First-principles data

formula; symmetry; case; method; WF [eV]
Zn₅Ni₂La; #71; (010) surface plane, 3.6 Å slab; DFT (PBEsol); 3.64
Cu₂Y₂Mg; #127; (100) surface plane, 7.6 Å slab; HISS+SOC; 3.32
FeSrB; #129; (100) surface plane, 3.7 Å slab; optB88-vdW; 2.96
Co₂RuTa; #139; (100) surface plane, 5.5 Å slab; HISS; 4.50
TaRu; -; (010) film, about 10 Å thick; mBEEF; 4.10
Ir2PdSi2; P4/mbm; (100) surface, 7.0 Å film; mBEEF; 5.19
Ni₂Nb; -; thin film exposing the (001) face, about 11 Å thick, orientation given in the ordered crystal's axes, with tungsten in place of the outermost niobium; EV93; 4.37
Ag₃Au₄La₂; #69; (001) surface plane, 7.2 Å slab; r2SCAN+SOC; 3.74
AlMo; -; thin film exposing the (100) face, ~8 Å thick; DFT (PBEsol); 4.18
Ag₈Au₃; #12; (100) surface plane, 8.7 Å slab; r2SCAN meta-GGA; 4.22
InZn₂Mg₃; -; thin film exposing the (110) face, thickness: approx. 9 Å, indexing: ordered cell; DFT (PBEsol); 3.78
ZrTaO4; P21/c; (001) surface, 5.3 Å film; r2SCAN meta-GGA; 4.04